First-principles data

compound & method & result \\
\hline
I4/mmm CsAuCl3(001) on R-3m B6O(01-12) & r2SCAN+rVV10 with HSE06 band edges & ΔE$_{v}$ (film relative to the substrate) 0.44 eV; ΔE$_{c}$ (film relative to the substrate) -1.53 eV \\
NiAs/Ge (100) & r2SCAN & interfacial energy γ 0.97 J/m² \\